We ran DFT (PBEsol) on BaLaNi2Sb2 (P-3m1, no. 164) (remark: without LO-TO splitting) and found that its highest-frequency Γ mode without LO–TO splitting is 221 cm^-1.